Computed values

compound & case & functional & remark & result \\
\hline
OH-terminated α-cristobalite SiO$_{2}$(101) with 4.9 single Si-OH groups per nm² & band of the bend of OH bonded to Si (mixed with the Si-O stretch of OH bonded to Si; motion of the slab's own bonds; the lower in wavenumber of 2 such; 2 modes per cell) at the reacting site before the step O-HfCl3* + Me2NNH2 → O-HfCl2(NHNMe2)* + HCl (earlier: HfCl4 binds at O-H and loses Cl as HCl), cell area 1.6 nm² & DFT-PBEsol & not checked against measurements; less sure, as it couples to atoms that were held; rough, from few k-points & infrared intensity per cell, sum of the two in-plane polarizations 370 km/mol \\
hydrogen-covered 2×1 silicon (001) surface & band of the Si-B stretch of BH2 bonded to two Si (mixed with the wag of BH2 bonded to two Si; the higher in wavenumber of 2 such; one mode per cell) at the reacting site after the step BH3(g) + H* → BH2* + H2(g) (at a surface Si atom), cell area 2.4 nm² & DFT-PBEsol & not checked against measurements; other bonds also changed, which the equation doesn't show; the product may have lower forms & IR intensity per cell with the field normal to the surface 0.3 km/mol \\
β-phase Si$_{3}$N$_{4}$ (0001) surface with areal densities of 6.0 NH$_{2}$/nm² and 6.0 NH/nm² & band of the bend of NH bonded to two Si (the 3rd highest in wavenumber of 3 such; one mode per cell) at the reacting site after the step N-H* + SiMe3Cl → N-SiMe2Cl* + CH4, cell area 1.5 nm² & HSE06-D3(BJ) & not checked against measurements; the product may have lower forms & IR intensity per cell with the field normal to the surface 0.0 km/mol \\